Computed values

When a Ge substitutional on Co (GeCo) in L21 AlFeCo2 (substituted fraction x = 1/16) is calculated with HSE06, the average DOS within approximately ±0.4 eV of the Fermi level is 0.156 states/eV per atom, the spin polarization near the Fermi level is 43.64 %, the total spin magnetic moment of the cell is 45 Bohr magnetons and the maximum site-projected spin moment is 3.268 Bohr magnetons.
When a neutral Ga vacancy (site 3 of 3) in Ga3AlN3P [Pm] (32-atom cell) is calculated with revPBE0, the computed largest spacing between adjacent energy levels near the Fermi level is 1.271 eV, the computed energy separation between the highest filled and lowest empty states is 0.854 eV, the total spin magnetic moment of the cell is 1 Bohr magnetons and the maximum site-projected spin moment is 0.617 Bohr magnetons.
When the (311) facet of L12 Pt3V (film thickness 5.8 Å) is calculated with HSE06, the computed energy gap is 0.0 eV.
When the (100) facet of MoKPO5Cl [P4/nmm, tetragonal] (film thickness 9.7 Å) is calculated with HISS, the maximum site-projected spin moment is 0.510 Bohr magnetons.